Simulation summary

| Compound | Space group | System | Method | Remark | Result |
|---|---|---|---|---|---|
| monoclinic hafnium oxide | P21/c | Tc dopant on a Hf site, charge -1, spin 1, about C1 symmetry | DD-PBE0 on HSE06 geometries | - | total spin population on the Hf atoms 0.02 electrons; total spin population on the O atoms 0.29 electrons; total spin population on the Tc atoms 1.69 electrons |
| amorphous In-Ga-Zn-O (In:Ga:Zn = 2:3:1) | - | Ga atom (bonded to 4 O; 3.60 Å from the defect) at interstitial H (charge +1; as a hydroxyl; nearest metals Ga at 2.4 Å, Ga at 2.6 Å, In at 2.7 Å, Ga at 2.8 Å and Ga at 3.0 Å) | LAK on r2SCAN geometries | such values missed their lab check; a learned potential made the glass | C_Q(⁷¹Ga) 11.7 MHz |